SiW in P4/nmm
functional: r2SCAN meta-GGA
intrinsic resistivity at 300 K: 15 μΩ-cm

AgCd$_2$Pt in Pmmm
functional: DFT (PBEsol)
intrinsic resistivity at 300 K: 6 μΩ-cm

MoP$_4$TaZr$_2$ in Pmm2, on the lattice of TaNb2MoP4
functional: r2SCAN meta-GGA
intrinsic resistivity at 300 K: 93 μΩ-cm

AlAuLa in P$\bar{6}$2m, on the lattice of LaNiAl
functional: DFT (PBEsol)
intrinsic resistivity at 300 K: 37 μΩ-cm

AgAlScSn in Pmmm
functional: r2SCAN meta-GGA
intrinsic resistivity at 300 K: 11 μΩ-cm

Si$_6$W$_2$Zr in C222
functional: r2SCAN meta-GGA
remark: doubtful
intrinsic resistivity at 300 K: 61 μΩ-cm

BaCa3Pd in Pm-3m
functional: r2SCAN meta-GGA
intrinsic resistivity at 300 K: 44 μΩ-cm

AlHf$_2$N MAX phase
functional: DFT (PBEsol)
intrinsic resistivity at 300 K: 18 μΩ-cm

TiRuPdGa in I-4m2, on the lattice of ZrRuPdGa
functional: r2SCAN meta-GGA
intrinsic resistivity at 300 K: 32 μΩ-cm

PdTe$_4$Ti in P$\bar{3}$m1
functional: DFT (PBEsol)
intrinsic resistivity at 300 K: 49 μΩ-cm

GePtSn in F$\bar{4}$3m
functional: r2SCAN meta-GGA
intrinsic resistivity at 300 K: 19 μΩ-cm

SiTaV in Imma
functional: r2SCAN meta-GGA
intrinsic resistivity at 300 K: 42 μΩ-cm

Al$_4$Ga$_2$LaPd in P4/mmm
functional: r2SCAN meta-GGA
intrinsic resistivity at 300 K: 16 μΩ-cm

AlBa$_2$Ga$_3$ in Cm
functional: DFT (PBEsol)
intrinsic resistivity at 300 K: 62 μΩ-cm

AuCu$_5$Sn$_2$ in I4/mmm
functional: DFT (PBEsol)
intrinsic resistivity at 300 K: 9 μΩ-cm

Si$_2$V$_3$W in Fmm2
functional: DFT (PBEsol)
intrinsic resistivity at 300 K: 65 μΩ-cm

Rh2In3 in P-3m1
functional: r2SCAN meta-GGA
intrinsic resistivity at 300 K: 15 μΩ-cm

CHf$_3$N$_2$Ti in I4mm
functional: DFT (PBEsol)
intrinsic resistivity at 300 K: 36 μΩ-cm

YPd2AlGa2 in P-3m1
functional: r2SCAN meta-GGA
intrinsic resistivity at 300 K: 29 μΩ-cm

C$_3$Ta$_2$VW in R3m
functional: r2SCAN meta-GGA
intrinsic resistivity at 300 K: 61 μΩ-cm

C$_2$HfTi in Pmmn, on the lattice of HfZrC2
functional: r2SCAN meta-GGA
intrinsic resistivity at 300 K: 36 μΩ-cm

Lu$_2$MgZn in P4/mmm, on the lattice of MgLa2Zn
functional: r2SCAN meta-GGA
intrinsic resistivity at 300 K: 32 μΩ-cm

CuGa$_2$Hf in P4/mmm
functional: r2SCAN meta-GGA
intrinsic resistivity at 300 K: 14 μΩ-cm

CGaTi$_6$ in R$\bar{3}$
functional: DFT (PBEsol)
remark: doubtful
intrinsic resistivity at 300 K: 127 μΩ-cm